BaGa2TeO6 (C2/c, no. 15) by DFT (r2SCAN) -> mean atomic volume 16 Å³/atom
TiCuZn (P4/nmm) by DFT (r2SCAN) -> mean atomic volume 14 Å³/atom
Sc4Hf4Zr (C2/m, no. 12) by DFT (r2SCAN) -> mean atomic volume 23 Å³/atom
Fe2Co5 (C2/m, no. 12) by DFT (r2SCAN) -> mean atomic volume 11 Å³/atom
B2 YbMg by DFT (r2SCAN) -> mean atomic volume 29 Å³/atom
K3MnPu2S6 (C2/m, no. 12) by r2SCAN+rVV10 -> mean atomic volume 25 Å³/atom
ordered Rb0.5Na0.5CoCl4 (P1, no. 1) by r2SCAN+U+rVV10 -> mean atomic volume 26 Å³/atom
Zr5Ga4 (P6_3/mcm, no. 193) by DFT (r2SCAN) -> mean atomic volume 19 Å³/atom
K2TlCeBr6 (P2_1/c, no. 14) by r2SCAN+U -> mean atomic volume 38 Å³/atom
Bi3Te4 (R-3m, no. 166) by r2SCAN+rVV10 -> mean atomic volume 34 Å³/atom
Ba2CuAu3Sn4 (P-4m2, no. 115) by DFT (r2SCAN) -> mean atomic volume 26 Å³/atom
Mg9Ag11In4 (Cmmm, no. 65) by DFT (r2SCAN) -> mean atomic volume 19 Å³/atom
MnV(P2O7)2 (P1, no. 1) by r2SCAN+U -> mean atomic volume 13 Å³/atom
BiHfNbO6 (P4_2nm, no. 102) by DFT (r2SCAN) -> mean atomic volume 13 Å³/atom
HfTaNbIr (F-43m, no. 216) by DFT (r2SCAN) -> mean atomic volume 17 Å³/atom
YSc2Pd4In (R-3m) by DFT (r2SCAN) -> mean atomic volume 19 Å³/atom
Cr3Ti3Nb2O16 (P1, no. 1) by r2SCAN+U -> mean atomic volume 12 Å³/atom
FePd3 (P6_3/mmc, no. 194) by DFT (r2SCAN) -> mean atomic volume 14 Å³/atom
Sr8AuP5 (I-4) by r2SCAN+rVV10 -> mean atomic volume 28 Å³/atom
GeAs2O4 (P2_1/c, no. 14) by DFT (r2SCAN) -> mean atomic volume 16 Å³/atom
Co6Zn5Ge (P2/m, no. 10) by DFT (r2SCAN) -> mean atomic volume 12 Å³/atom
AgZnGa (P3m1, no. 156) by DFT (r2SCAN) -> mean atomic volume 16 Å³/atom
TiVRu (P3m1, no. 156) by DFT (r2SCAN) -> mean atomic volume 14 Å³/atom
NiPd12In3 (P4/mmm, no. 123) by DFT (r2SCAN) -> mean atomic volume 16 Å³/atom